monoclinic Tl2Ce2US6 (space group C2/m, #12) by r²SCAN+rVV10 → m$_{e}$*[010] 28 m_e, electron effective mass m$_{e}$* along the a direction 30 m_e
Zr3CoNiRhAl3 (space group P-6) by DFT-r2SCAN → calculated bandgap energy 0.00 eV
La$_{8}$InGa$_{2}$ (space group Immm) by DFT-r2SCAN → interband ε$_{2}$ at 0.5 eV 91, interband ε$_{2}$ at 0.75 eV 59, interband ε$_{2}$ at 1 eV 45, interband ε$_{2}$ at 1.25 eV 40, interband ε$_{2}$ at 1.5 eV 37, interband ε$_{2}$ at 2 eV 24
CaAgIn$_{6}$ (space group Cmmm) by DFT-r2SCAN → reflectivity at 450 nm 83 %, reflectivity at 550 nm 84 %, reflectivity at 633 nm 84 %, reflectivity at 650 nm 84 %
GeAsP (space group P1) by r²SCAN+rVV10 → average electron effective mass 0.24 m_e
Ba3NiGe2O8 (space group P-3m1) by r²SCAN+U → shortest Ge–O bond length 1.72 Å, shortest Ni–O bond length 2.12 Å, shortest Ba–O bond length 2.48 Å
Er (space group P63/mmc) by DFT-r2SCAN → unscreened plasma energy of the conduction electrons 3.40 eV, lowest principal unscreened plasma frequency 3.17 eV, lowest plasmon energy 7.48 eV, fraction of incident sunlight absorbed by an opaque specimen 46 %, visible transmittance T$_{vis}$ at a film thickness of 10 nm 24 %, hyperbolic spectral bandwidth Δ(ħω) 0.00 eV
Sc$_{4}$SeS$_{4}$ (space group C2/m) by DFT-r2SCAN → shear elastic modulus 48.8 GPa, elastic modulus 120 GPa, lateral contraction ratio ν 0.23, calculated density 3.52 g/cm^3, bulk modulus B 72.5 GPa, A$_{U}$ 0.49
Y$_{2}$Ni$_{2}$Ge (space group C2/c) by DFT-r2SCAN → hyperbolic spectral bandwidth Δ(ħω) 0.00 eV, interband ε$_{2}$ averaged over 800–2500 nm 38
Sr$_{3}$MgBr$_{8}$ (space group C222) by r²SCAN+rVV10 → m*$_{DOS}$ (electrons) 0.42 m_e, effective DOS N$_{c}$ (T = 300 K) 6.8e+18 cm^-3, energy distance from the lowest conduction band to the next 0.56 eV, effective mass (holes) 3.3 m_e, hole density-of-states effective mass 4.7 m_e, effective density of states at the valence band edge at 300 K 2.6e+20 cm^-3
Li$_{3}$Pb$_{2}$NpS$_{6}$ (space group C2/m) by DFT-HSE06 → calculated bandgap energy 1.20 eV
Li2ZnSiSe4 (space group I-4) by DFT-r2SCAN → energy offset between the first and second valence bands 0.10 eV